First-principles data

bare MgO(100), C atom (bonded to H, N and 2 C; one of 2 alike) of intact adsorbed SiH3(NiPr2), coverage 0.71 per nm² | r2SCAN ΔSCF on r2SCAN+rVV10 geometries (remark: its lab check passed, but had no case like this) | BE(C 1s) relative to E_vac of the surface prior to adsorption (single-line experimental calibration) 289.81 eV
hydroxylated (-111) surface of monoclinic HfO2 with 2.3 terminal and 2.3 bridging OH groups per nm², C atom (in C6H18HfN3O3; bonded to 3 H and N; one of 5 alike) of the adsorbed product of the step O-Hf(NMe2)3* + O3 → O-Hf(NMe2)2(NMeCH2-OOOH)* (earlier: Hf(NMe2)4 binds at O-H and loses NMe2 as HNMe2), coverage 0.76 per nm² | r2SCAN ΔSCF on r2SCAN+rVV10 geometries (remark: not checked against measurements; the product may have lower forms) | C 1s ΔBE (ref.: C bound to 3 H and 1 N in gaseous Hf[N(CH3)2]4) -0.77 eV | initial-state contribution to the C 1s core-level shift relative to C bonded to 3 H and N in gas-phase Hf(NMe2)4 0.32 eV | core-hole screening contribution to the C 1s core-level shift with respect to C bound to 3 H and N in gas-phase TDMAH -1.09 eV
methylated amorphous SiO2 with 2.8 Si-CH3/nm² and 1.4 OH/nm² (model of SiOCH), reaction O-H* + SiMe2(nOct)(NMe2) → O-SiMe2(nOct)* + HNMe2 (SiMe2(nOct)(NMe2) = (dimethylamino)dimethyl(octyl)silane), 2.90 nm² cell | ωB97M-V//r2SCAN+rVV10 (remark: r2SCAN+rVV10 missed its lab check on barriers; one patch of a glass that a learned potential made; the slab may have a lower form) | activation barrier relative to the adsorbed state 0.57 eV | apparent activation energy relative to the separated reactants -0.60 eV
Σ3 (11-1)/(-1-15)[1-10] asymmetric tilt grain boundary in fcc Al | r2SCAN meta-GGA (remark: not checked against measurements; the work of separation may be too high) | work of separation 1.54 J/m^2
chromium-doped tetragonal HfO2 (space group P42/nmc) with Cr on 12.5% of its cation sites and compensating vacancies on 3.12% of its O sites, stress-free, one quasi-random Hf28Cr4O62 cell | DFT (PBEsol) (remark: not checked against measurements; the tetragonal cell is distorted, and is tetragonal only on average) | shortest axis of the pseudocubic unit cell 5.021 Å | pseudocubic lattice parameter b_pc, with a_pc ≤ b_pc ≤ c_pc 5.062 Å | maximum pseudocubic lattice parameter 5.107 Å
AuCu3-type ScPd3, r2SCAN structure | LAK | ballistic-limit conductance per cross-sectional area, current crossing the (001) plane 0.514 ×10¹⁵ S/m² | ballistic-limit conductance per cross-sectional area, current crossing the (110) plane 0.552 ×10¹⁵ S/m² | ballistic-limit conductance per cross-sectional area, current crossing the (111) plane 0.583 ×10¹⁵ S/m²
2H-WS2 (P63/mmc), interstitial Ti | HSE06 hybrid DFT (remark: a lower state may be missing; a less sure level; this method missed its lab check on levels) | zero-phonon transition energy for hole capture by the q = +1 defect 1.07 eV | reorganization energy for hole capture by the q = +1 defect 0.04 eV | PL peak position for radiative hole capture by the +1 charge state 1.03 eV | full width at half maximum of the emission band at room temperature for hole capture at charge +1 0.10 eV
bare amorphous InGaZnO4, surface Ga atom (bonded to 3 O, and to N of the adsorbate; 1.9 Å below the adsorbate-free surface's top heavy atom) beside reacted ZrCp(NMe2)3 (split into C9H17N2Zr (on O and Zn) and C2H6N (on Ga)), coverage 0.86 per nm² | r2SCAN+rVV10 (remark: one small patch, and a learned potential made the glass; other products may be lower) | length of the shortest gallium–oxygen bond 1.83 Å | longest Ga-O bond distance 1.88 Å | d(Ga–N_ads) 1.86 Å
loss of one H atom from adsorbed HCHO to the Al/Sc-terminated Al3Sc(111) surface, leaving HCO* and H* | optB88-vdW//rev-vdW-DF2 (remark: the same calculation in rev-vdW-DF2 missed its lab check) | reaction barrier measured from the adsorbed reactant 0.94 eV | E_a,app (from the gas-phase reactant) -1.30 eV
gaseous CoFCl2⁻, quartet, anion of: dichlorofluorocobalt | ωB97X-D3(BJ) | Hirshfeld charge on Co 0.28 e | Hirshfeld charge on F -0.41 e | Hirshfeld atomic charge of each Cl -0.43 e | Hirshfeld spin density on Co 2.71 | Hirshfeld spin density on F 0.11 | Hirshfeld ρ_s per Cl atom 0.09
gaseous RuBr4, name: ruthenium tetrabromide | B2GP-PLYP-D3(BJ)//ωB97X-D3(BJ) (remark: not checked against measurements) | VIE 8.67 eV | AIE 8.69 eV
hafnon (HfSiO4), Al at the Si position (Al(Si)), charge +1, spin 1, about C2 symmetry, nucleus: O with 1 Si at 1.63 Å and 2 Hf at 2.13 to 2.27 Å, 2.79 Å from the atom with the most spin, mean of 2 alike | r2SCAN on HSE06 geometries (remark: a lower, rearranged state exists; in a test radical the isotropic part was over 25% off the all-electron value) | ¹⁷O isotropic hyperfine coupling constant -2.32 MHz | oxygen-17 anisotropic hyperfine constant b, defined by A∥ = a + 2b -3.28 MHz